DFT results

CrTi2NbN4 (Cm), spins up-up-down / HSE06 / theoretical band gap: 0.00 eV
Ta3W3Mo2 (Cmm2) / LDA / theoretical band gap: 0.00 eV
Cl1 Ge1 H3 (No. 36), at 2 gigapascals / DD-r²SCANH / theoretical smallest direct gap: 7.564 eV
TiAl7 (Fm-3m) / PBEsol+DMFT / largest lasting moment of a d shell in the paramagnet: 0.279 μB / largest instantaneous moment of a d shell: 1.709 μB / mass enhancement of the quasiparticles: 1.109